When NaAuF2 (P63/mmc) is calculated with TASK, the onset of strong absorption (10 per μm) is 2.723 eV, the reflectance at 589 nm is 12.60 %, the refractive index at 589 nm is 2.099, the extinction coefficient at 589 nm is 0.045, the refractive index at 193 nm is 1.546 and the extinction coefficient at 193 nm is 0.513. We ran CAM-B3LYP on YBiCu2O4 (P-3m1) (1 + 1 superlattice) and found that its onset of strong absorption (10 per μm) is 6.835 eV, its reflectance at 589 nm is 9.803 %, its refractive index at 589 nm is 1.912, its extinction coefficient at 589 nm is 0.000, its refractive index at 193 nm is 2.401 and its extinction coefficient at 193 nm is 0.016. We ran GW (G0W0@r²SCAN) on RbIO3 (Pmn21) (in the unit cell of CsIO3) and found that its onset of strong absorption (10 per μm) is 5.106 eV, its reflectance at 589 nm is 9.285 %, its refractive index at 589 nm is 1.877, its extinction coefficient at 589 nm is 0.000, its refractive index at 193 nm is 2.146 and its extinction coefficient at 193 nm is 0.806. When Li2SrPbSb2 (P-3m1) is calculated with r²SCAN+D3(BJ), the onset of strong absorption (10 per μm) is 1.237 eV, the reflectance at 589 nm is 55.99 %, the refractive index at 589 nm is 4.544, the extinction coefficient at 589 nm is 3.250, the refractive index at 193 nm is 0.984 and the extinction coefficient at 193 nm is 1.991.